La4Pd2Ag5 in P2/m; DFT-PBEsol; formation enthalpy: -0.39 eV per atom
Sr2Pt3Ga4Sn in P-4m2, strontium-site potassium, 1/8 substitution; hybrid DFT (HSE06) (remark: doubtful); energy of substitution: 1.87 eV
W2Fe3Al2 in R3m, iron-site cobalt (site 3 of 3), 1/12 substitution; optB86b-vdW (remark: doubtful: the moment doesn't fit the electron count, so bands are partly filled on this k-mesh); total magnetic moment per cell: 0.781 μB; max. atomic spin moment ms: 0.530 μB
AgAlO2 in P63/mmc, Nb substituting for Ag, 1 in 8; DFT (LDA) (remark: doubtful); total magnetic moment per cell: 0.428 μB; max. atomic spin moment ms: 0.087 μB